Cs2Ni3S4 (Fmmm), at 600 K / DFT (r2SCAN) / median mean free path of heat-carrying phonons: 4.8 nm / median group velocity vg of the heat carriers: 2.0 km s⁻¹ / median lifetime of the phonons responsible for heat conduction: 2.6 ps
Ta₂SrBa₃O₉ (P-3m1), positive charge carriers (holes) / r²SCAN + SOC / thermoelectric power at 600 K and a carrier density of 1e+18 cm⁻³: 828 uV/K / thermoelectric power at 600 K and a carrier density of 1e+19 cm⁻³: 629 uV/K / thermoelectric power at 600 K and a carrier density of 1e+20 cm⁻³: 431 uV/K / thermoelectric power at 600 K and a carrier density of 1e+21 cm⁻³: 233 uV/K
BiAgSr₂O₆ (P2₁/c), at T = 600 K / DFT (r2SCAN) / lattice contribution to the thermal conductivity: 2.4 W m-1 K-1 / lattice thermal conductivity κ_pure of isotopically pure material: 2.4 W m-1 K-1 / lattice thermal conductivity at a crystallite size of 100 nm: 2.0 W m-1 K-1 / lattice thermal diffusivity: 0.91 mm²/s / constant-volume volumetric heat capacity ρc_v: 2.62 MJ/(m³ K) / anharmonic linewidth/frequency (heat-capacity-weighted, %): 5.6
V₃O₅F (Pmn2₁) / r²SCAN+U / average on-site force constant of V: 329 N/m / average on-site force constant of O: 205 N/m / average on-site force constant of F: 115 N/m
NaTaCl6 (P21/c) / r²SCAN+rVV10 / formation energy from the elements: -1.79 eV per atom; vs lab value: NaTaCl6 (phase not stated): formation enthalpy -1288.6 kJ/mol (single crystal, 298 K)
SrGa2O4 (P21/c) / DFT (r2SCAN) / Sr root mean square displacement (1D RMSD) at 298 K: 0.093 Å / Ga root mean square displacement (1D RMSD) at 298 K: 0.079 Å / O root mean square displacement (1D RMSD) at 298 K: 0.103 Å
HfGe (Fm-3m) / PBEsol + SOC / resistivity temperature coefficient α at 300 K: 0.36 % per K / volume resistivity at 77 K: 8.5 μΩ cm / 300 K resistivity of a 8 nm line along the most conductive of the three axes: 100 μΩ cm / current-weighted MFP at 300 K: 13 nm / Drude relaxation time at 300 K: 24 fs / Wiedemann–Franz estimate of κe at T = 300 K: 15 W m-1 K-1
HfZnO₃ (R-3c), positive charge carriers (holes) / r²SCAN + SOC / thermoelectric power at 600 K and a carrier density of 1e+18 cm⁻³: 760 uV/K / thermoelectric power at 600 K and a carrier density of 1e+19 cm⁻³: 562 uV/K / thermoelectric power at 600 K and a carrier density of 1e+20 cm⁻³: 366 uV/K / thermoelectric power at 600 K and a carrier density of 1e+21 cm⁻³: 190 uV/K
Cs₄Sb₂O₅ (Cm), positive charge carriers (holes) / HSE06 + SOC / thermoelectric power at 600 K and a carrier density of 1e+18 cm⁻³: 717 uV/K / thermoelectric power at 600 K and a carrier density of 1e+19 cm⁻³: 519 uV/K / thermoelectric power at 600 K and a carrier density of 1e+20 cm⁻³: 322 uV/K / thermoelectric power at 600 K and a carrier density of 1e+21 cm⁻³: 128 uV/K
Ag₃PSe₄ (P-43n) / DFT (r2SCAN) / theoretical smallest direct band-gap energy Eg,dir: 0.41 eV
SrGe2F11 (Ima2) / DFT (r2SCAN) (remark: has imaginary modes) / phonon ω_min (imaginary modes negative): -99 1/cm / maximum phonon wavenumber: 723 1/cm / highest longitudinal-optic mode frequency at the Brillouin zone centre: 716 1/cm
ordered Mg₀.₂Cd₀.₈O (I4/m) / HSE06 + SOC / Seebeck coefficient α at 900 K without doping: -509 uV/K
FeV2Se4 (Cm) / r²SCAN+U and HSE06 (remark: signs depend on the cell's orientation) / d21: 0.2 pC/N / d22: -1.9 pC/N / d23: 0.8 pC/N / d24: 3.1 pC/N / d25: 1.5 pC/N / d26: 0.4 pC/N
MgNiTi2O6 (R3) / r²SCAN+U / total magnetic moment per atom: 0.00 μB per atom
ordered ZnSnAs₁.₅P₀.₅ (C2) / r²SCAN+rVV10 / first moment of the normalized zinc partial phonon density of states: 149 1/cm / first moment of the normalized tin partial phonon density of states: 138 1/cm / first moment of the normalized arsenic partial phonon density of states: 177 1/cm / first moment of the normalized phosphorus partial phonon density of states: 292 1/cm
SnAu₂Cs₂S₄ (Fddd), positive charge carriers (holes) / r²SCAN + SOC / thermoelectric power at 900 K and a carrier density of 1e+18 cm⁻³: 770 uV/K / thermoelectric power at 900 K and a carrier density of 1e+19 cm⁻³: 572 uV/K / thermoelectric power at 900 K and a carrier density of 1e+20 cm⁻³: 373 uV/K / thermoelectric power at 900 K and a carrier density of 1e+21 cm⁻³: 174 uV/K